DFT results

Formula & Method & Remark & Migration barrier of the pair of substitutional P and a vacancy on Ir sites (along [310]) [eV] & Migration barrier of the pair of substitutional P and a vacancy on Ir sites (along [-130]) [eV] & Migration barrier of the P interstitial or interstitialcy (along [310]) [eV] & Migration barrier of the P interstitial or interstitialcy (along [-130]) [eV] \\
\hline
P diffusion along the Σ5 (001) twist grain boundary in fcc Ir & GGA-PBEsol & the same calculation in r2SCAN missed its lab check & 1.64 & 1.39 & 1.74 & 1.73 \\